Simulation summary

According to HSE06, rhombohedral Ca₂UMoO₆ (R3) has a calculated band gap of 2.6 eV.
According to HSE06, orthorhombic La₂ThS₅ (Pnma) has a calculated band gap of 2.3 eV.
At the r2SCAN+rVV10 level, C10H16N8O3 (I41) shows a calculated band gap of 3.4 eV.
According to HSE06, Cs2Li2GeS4 (P-1) has a calculated band gap of 3.7 eV.
At the HSE06 level, trigonal YInVCl₆ (P3̄1c) shows a calculated band gap of 3.9 eV.
At the r2SCAN+U level, monoclinic Ba₃ScU₂O₉ (Cm) shows a calculated band gap of 1.2 eV.
At the HSE06 level, Cu11Mg4O15 (Pm) shows a calculated band gap of 3.1 eV.
According to HSE06, tetragonal NiHf₂N₂ (I4/mmm) has a calculated band gap of 0.0 eV.
At the HSE06 level, monoclinic Rb₅NaF₆ (C2/m) shows a calculated band gap of 7.6 eV.
At the HSE06 level, monoclinic Na₄SnSi₂Se₆ (C2) shows a calculated band gap of 2.3 eV.
According to HSE06, rhombohedral Pb₄SnSe₅ (R3̄m) has a calculated band gap of 0.5 eV.
At the HSE06 level, hexagonal NaSrAs (P6̄2m) shows a calculated band gap of 1.6 eV.
According to r2SCAN, monoclinic CaPt₆B₃ (Cm) has a calculated band gap of 0.0 eV.
According to GW (G0W0@r2SCAN), tetragonal Cd₃BeS₄ (I4̄2m) has a calculated band gap of 3.0 eV.
According to HSE06, PbZr3O7 (P21/m) has a calculated band gap of 4.2 eV.
At the HSE06 level, orthorhombic Sr₂CaAlO₄F (Fmmm) shows a calculated band gap of 6.1 eV.
At the HSE06 level, triclinic C₁₃H₉CdN₅S₅ (P1̄) shows a calculated band gap of 3.3 eV.
According to HSE06, rhombohedral Zn₂In₂Se₅ (R3m) has a calculated band gap of 0.5 eV.
At the r2SCAN+rVV10 level, hexagonal Na₃Ba₃Bi₂As (P6̄2m) shows a calculated band gap of 0.8 eV.
At the HSE06 level, Sr5OS4 (I4) shows a calculated band gap of 3.6 eV.
At the r2SCAN level, V2NiGe (P4/mmm) shows a calculated band gap of 0.0 eV.
According to r2SCAN, TaNb2Sb (Ama2) has a calculated band gap of 0.0 eV.
At the HSE06 level, trigonal CsKCeF₆ (P3̄1c) shows a calculated band gap of 5.5 eV.
According to HSE06, monoclinic MnGaBrCl₄ (C2/m) has a calculated band gap of 4.4 eV.